Computed values

MnCuGa (P63/mmc) by r2SCAN => elastic shear modulus 67 GPa, Young's modulus of elasticity 169 GPa